First-principles data

Crystal  Symmetry  System  Theory  Result
AgAu2PS4  I222  -  r2SCAN+rVV10 and r2SCAN  mean electronic permittivity 6.84
PtTe2F  C2/m  at 300 K  r2SCAN+rVV10  median free path (heat carriers) 26 nm; median speed (heat carriers) 2.0 km/s; median lifetime (heat carriers) 12 ps